r2SCAN+U run on WVBa2O6 (space group Fm-3m) finished: volume = 13.3 Å^3/atom